Calculated properties

Q: What does optB88-vdW give for the (010) surface of MgZn2S3 (Cm) (5.7 Å film)?
A: The conduction band minimum below the vacuum level is 3.18 eV.

Q: What does GGA-PBEsol give for the (0001) facet of Ba3GaN3 (barium gallium nitride) (No. 176) (5.7-Å-thick slab)?
A: The conduction band minimum below the vacuum level is 1.95 eV.

Q: What does LDA give for a 2D sheet of ordered MoTe1.5S0.5 (No. 8) (2-layer) (remark: doubtful)?
A: The conduction band minimum below the vacuum level is 3.98 eV.

Q: What does BLYP give for a 2D sheet of WSTe (No. 160) (1L) (remark: doubtful)?
A: The conduction band minimum below the vacuum level is 4.18 eV.

Task: estimate the HSE06@PBE result for a ZnNa2GeO4(010) slab (No. 20) (7.7-Å-thick slab).
Answer: conduction band minimum below the vacuum level 2.28 eV

Q: What does GGA-PBE give for the (010) facet of CdHgZnTe3 (cadmium mercury zinc telluride) (No. 44) (9.0-Å-thick slab)?
A: The conduction band minimum below the vacuum level is 3.85 eV.

Q: What does PW91 give for an ordered Cd0.5Zn0.5Te(110) slab (No. 122) (4.5-Å-thick slab)?
A: The conduction band minimum below the vacuum level is 3.24 eV.

Q: What does PBE0@PBE give for an ordered AlP0.5As0.5(010) slab (No. 8) (6.0-Å-thick slab)?
A: The conduction band minimum below the vacuum level is 4.59 eV.

Q: What does LDA give for the (010) facet of TiPdSi2 (titanium palladium silicide) (No. 26) (4.8-Å-thick slab)?
A: The conduction band minimum below the vacuum level is 4.61 eV.

Q: What does PBEsol+D3(BJ) give for a 2D sheet of 6H-cadmium iodide (No. 156) (3-layer)?
A: The conduction band minimum below the vacuum level is 3.96 eV.

Q: What does SCAN give for an ordered Sc0.75Al0.25N(010) slab (No. 11) (7.7-Å-thick slab)?
A: The conduction band minimum below the vacuum level is 2.75 eV.

Q: What does TPSS give for a sheet of GeSb2S2Te2 (R3m) (1 layer) (remark: doubtful)?
A: The conduction band minimum below the vacuum level is 5.87 eV.

Q: What does GGA-PBE give for a wurtzite Si0.5Ge0.5(10-10) slab (No. 186) (H-passivated thin film, t = 10.3 Å)?
A: The conduction band minimum below the vacuum level is 3.58 eV.

Q: What does HSEsol give for the (11-20) surface of MgZnO2 (R3m) (9.8 Å film)?
A: The conduction band minimum below the vacuum level is 3.41 eV.

Q: What does rev-vdW-DF2 give for a sheet of GeSb2Se2Te2 (R3m) (2 layers) (remark: doubtful)?
A: The conduction band minimum below the vacuum level is 4.88 eV.

Task: estimate the HSE06@PBE result for a disilicon dinitride oxide(010) slab (No. 36) (5.5-Å-thick slab).
Answer: conduction band minimum below the vacuum level 3.16 eV

Q: What does HSE06@PBE give for a neutral S monovacancy (VS) (site 3 of 3) in a sheet of ordered WSe0.25S1.75 (cell size N_atoms = 36) (remark: doubtful)?
A: The conduction band minimum below the vacuum level is 4.01 eV.

Task: estimate the r2SCAN+rVV10 result for a Ga3P2Sb(010) slab (No. 44) (18.2-Å-thick slab).
Answer: conduction band minimum below the vacuum level 4.08 eV

Q: What does rSCAN give for the (010) surface of α-Bi2O3 (P21/c) (4.0 Å film)?
A: The conduction band minimum below the vacuum level is 2.08 eV.

Task: estimate the HSE result for the (11-20) surface of SrCdSnH2 (P3m1) (14.2 Å film).
Answer: conduction band minimum below the vacuum level 3.68 eV

Task: estimate the HSE06@PBE result for a rock salt rubidium hydride(110) slab (10.5-Å-thick slab).
Answer: conduction band minimum below the vacuum level 0.77 eV

Q: What does optB88-vdW give for a 3C-silicon carbide(110) slab (H-passivated thin film, t = 12.3 Å)?
A: The conduction band minimum below the vacuum level is 3.33 eV.

Task: estimate the GGA-PBEsol result for an AlIn2AsSb2(11-20) slab (No. 156) (9.0-Å-thick slab).
Answer: conduction band minimum below the vacuum level 3.75 eV

Task: estimate the PBE0@PBE result for a Rb4HCl3(110) slab (No. 123) (6.5-Å-thick slab).
Answer: conduction band minimum below the vacuum level 0.51 eV

Experiment gives SnO (P4/nmm) an electron affinity of 3.8 eV (printed film about 4 nm thick, UPS).
Q: What does rev-vdW-DF2 give for a 2D sheet of alpha-tin monoxide (3-layer)?
A: The conduction band minimum below the vacuum level is 3.83 eV.

Q: What does GGA-PBEsol give for the (0001) facet of InGaO3 (indium gallium oxide) (No. 148) (18.8-Å-thick slab)?
A: The conduction band minimum below the vacuum level is 4.51 eV.

Q: What does RPBE give for the (010) facet of InGaAlAs3 (indium gallium aluminum arsenide) (No. 44) (10.4-Å-thick slab)?
A: The conduction band minimum below the vacuum level is 4.03 eV.

Q: What does HSE06@PBE give for the (010) facet of Na3Ag2F5 (sodium silver fluoride) (No. 71) (7.3-Å-thick slab)?
A: The conduction band minimum below the vacuum level is 3.24 eV.

Task: estimate the GGA-PBEsol result for an ordered Zr0.5Hf0.5O2(001) slab (No. 13) (10.6-Å-thick slab).
Answer: conduction band minimum below the vacuum level 2.64 eV

Q: What does TPSS give for a baddeleyite-type TaNO(001) slab (5.2-Å-thick slab)?
A: The conduction band minimum below the vacuum level is 4.44 eV.

In experiments on SiO2 (phase not stated), the electron affinity is 0.9 eV.
Q: What does HSE06@PBE give for the (0001) facet of quartz (silica) (No. 154) (9.1-Å-thick slab)?
A: The conduction band minimum below the vacuum level is 4.22 eV.

Task: estimate the GGA-PBEsol result for an In3PAs2(11-20) slab (No. 156) (6.4-Å-thick slab).
Answer: conduction band minimum below the vacuum level 4.62 eV